Calculated properties

* the reaction SiCl3N(C(CH3)(NCH3))(CH3)* → Me-amd* + SiCl3* on Ni/Si-terminated NiSi(111), Me-amd: N,N'-dimethylacetamidinate: harmonic transition-state theory on RPBE//rev-vdW-DF2 (remark: a lower, chelated state may have been missed; only an estimate, as no saddle converged; the reactant is unbound in this method, so this means little) 200 °C forward rate constant, log10(k/s⁻¹) 5.6, 300 °C forward rate constant, log10(k/s⁻¹) 7.0, 400 °C forward rate constant, log10(k/s⁻¹) 8.0
* Pd on Ag(110) in pseudomorphic registry: r²SCAN+rVV10 (remark: this method missed its lab check on wetting) Eb per atom at 1 ML vs. free atoms (positive = bound) 4.17 eV, energy change per atom on swapping the first monolayer with the substrate's outermost layer -0.37 eV
* gaseous TiCl3(OSiMe3), name: trichloro(trimethylsiloxo)titanium: ωB97X-D3(BJ) distance between the central Ti atom and a coordinating Cl atom 2.188 Å, distance between Ti and O 1.722 Å, minimum Cl-Ti-Cl angle 109 °, maximum Cl-Ti-Cl angle 111 °, smallest ∠(Cl–Ti–O) 107 °, widest Cl–Ti–O angle 110 °
* a-MoO3 surface (4.1 OH nm⁻²) representing the native oxide of molybdenum, 3-hexyne adsorbed, 1.46 nm² surface unit cell: HSE06-D3(BJ)//r²SCAN+rVV10 (remark: not checked against measurements; one patch of a glass that a learned potential made) molecular ΔE_ads (negative for binding) -0.68 eV
* Si adatom on CuAl2-structured Hf2Si(101) with mixed Hf–Si termination, non-reconstructed surface, lowest-γ termination: PBEsol + transition-state theory with r²SCAN vibrations (remark: the same calculation in r2SCAN missed its lab check on pure metals' adatoms; this ideal face wouldn't be stable in equilibrium) log10 of the in-plane defect diffusivity perpendicular to [-1-11] in cm²/s at 300 °C -25.1
* Sn3GaHf5 (space group No. 193), r2SCAN-relaxed structure: LAK + Boltzmann transport with a constant mean free path (remark: the same calculation in r2SCAN missed its lab check; so anisotropic that a polycrystal's value can lie far from the mean) ordinary RH at 295 K (H ∥ a, low-field limit, negative if electron-like) -0.296 ×10⁻¹⁰ m³/C, ordinary Hall coefficient R0 in the low-field limit (T = 295 K, H ∥ c, negative for electrons) -4.86 ×10⁻¹⁰ m³/C, ordinary RH at 295 K (low-field limit, directional average, negative if electron-like) -1.82 ×10⁻¹⁰ m³/C
* W native oxide, modeled as a-WO3 with 4.1 OH/nm², reaction Hf(NMe2)4 → HfC8H24N4(H2)* (in which the surface's O-H bond parts, with what it took from the surface in brackets; Hf(NMe2)4 = tetrakis(dimethylamido)hafnium) at a full inhibitor layer of (dimethylamino)trimethylsilane (bound by SiMe3(NMe2) + H* → SiC3H9* + C2H7N; 2.7 per nm²), less one molecule per cell,, cell footprint 1.46 nm², gas pressure set to 10 Pa: transition-state theory on r²SCAN+rVV10 (remark: not checked against measurements; an unconfirmed saddle; one patch of a glass that a learned potential made; the product can fall back, so it assumes a further step that takes 1 s; with estimated vibrations) log₁₀ of the net reaction rate per surface site (s⁻¹) at 150 °C, side reactions ignored -11.6, log₁₀ of the net reaction rate per surface site (s⁻¹) at 250 °C, side reactions ignored -12.9, log₁₀ of the net reaction rate per surface site (s⁻¹) at 350 °C, side reactions ignored -13.9
* amorphous In-Ga-Zn oxide (In:Ga:Zn = 2:1:3), In atom (bonded to 6 O at 2.11 to 2.46 Å), defect-free, quenched sample 1: r2SCAN (remark: such values missed their lab check, which had only other elements; a learned potential made the glass) ¹¹⁵In nuclear quadrupole coupling constant (C_Q) -134 MHz, asymmetry parameter η of the electric field gradient tensor 0.30
* the gas-phase dissociative ionization e⁻ + PH2(tBu) → PH(tBu)⁺ (rearranged) + H + 2 e⁻: B2GP-PLYP-D3(BJ)//ωB97X-D3(BJ) (remark: not checked against measurements) thermochemical reaction threshold ΔE(0 K) 10.01 eV
* N2 on NH-precovered Rh(111) (7.9 NH/nm²), 1.01 nm² surface supercell: rev-vdW-DF2 Bader charge on the adsorbate (net) -0.29 e, ΔΦ_ads 0.39 eV, highest harmonic vibrational frequency of the adsorbate 2083 cm-1
* monoclinic HfO2(010) sandwiched between TiN(001) electrodes with an excess of 3.7 O atoms/nm², O atom (bonded to 1 Ti at 1.77 Å and 1 Hf at 1.93 Å with an angle of 145°; 2.9 Å from the defect's centre; 1.8 Å into the monoclinic HfO2(010) from the electrode's outer plane) at Al on Hf's site (3.3 Å into the monoclinic HfO2(010) from the electrode's outer plane) in a stack: r²SCAN ΔSCF (remark: atoms' shifts narrowly missed their lab check; one small model of the interface) change in the same atom's O 1s binding energy on introducing the defect -0.68 eV
* AlN (space group No. 186), ordered alloy with Si substituting for 1 of 8 Al atoms, wurtzite phase, neutral Al7SiN8 cell with P3m1 symmetry, under uniaxial tensile stress in the [0001] direction: HSE06 on r²SCAN geometries (remark: not checked against measurements; earlier instabilities weren't tested) ideal tensile strength (ITS) estimate at the critical strain from r2SCAN 32.4 GPa